Computed values

Calculations on braunite Mn₇SiO₁₂ with r2SCAN+U yield a lead of the lowest order, collinear or not, over parallel spins of 0.0 meV per magnetic atom.
With r2SCAN+U, we obtain for mullite-type Fe₄Bi₂O₉ a lead of the lowest order, collinear or not, over parallel spins of 197 meV per magnetic atom.
With r2SCAN, we obtain for Co₃MnGe₂ in #164 a lead of the lowest order, collinear or not, over parallel spins of 0.0 meV per magnetic atom.
With r2SCAN, we obtain for Nb₃CoS₆ in #182 a lead of the lowest order, collinear or not, over parallel spins of 10 meV per magnetic atom.